Simulation summary

Zn9Cu4Ba (I4/mcm) | r²SCAN | states at the Fermi level: 0.42 per eV per atom
Sc2SbS (R3m) | r²SCAN | states at the Fermi level: 0.56 per eV per atom